{"compound": "Si", "system": "substitutional Ag, charge 0, spin 1/2, about Cs symmetry, nucleus: Si with 4 Si at 2.35 to 2.36 Å, 6.71 Å from the atom with the most spin, mean of 2 alike", "method": "r2SCAN on HSE06 geometries", "remark": "not the lowest state that a search found; not HSE06's ground state; may be spin-contaminated; sensitive to the k-mesh", "Voronoi spin population of the atom [electrons]": 0.031}
{"compound": "4H-SiC", "system": "complex of a Si vacancy and a N-on-C substitution, 4H polytype, charge -1, spin 1, on the hexagonal site of C and the quasi-cubic site of Si, about Cs symmetry, nucleus: C with 4 Si at 1.87 to 1.90 Å, 2.95 Å from the atom with the most spin, mean of 2 alike", "method": "r2SCAN on HSE06 geometries", "Voronoi spin population of the atom [electrons]": 0.046}
{"compound": "monoclinic HfO2", "space_group": "P2_1/c, #14", "system": "Fe interstitial, charge +1, spin 3/2, about Ci symmetry, nucleus: Hf with 7 O at 2.03 to 2.26 Å, 4.68 Å from the atom with the most spin, mean of 2 alike", "method": "DFT-HSE06", "Voronoi spin population of the atom [electrons]": 0.002, "atomic d spin population ρd (PAW sphere) [electrons]": 0.001}
{"compound": "β-Si3N4", "system": "complex of the O interstitial and the H interstitial, charge 0, spin 1/2, about C1 symmetry, nucleus: Si with 4 N at 1.72 to 1.74 Å, 3.04 Å from the atom with the most spin", "method": "DFT-HSE06", "remark": "this charge is never the stable one", "Voronoi spin population of the atom [electrons]": 0.000}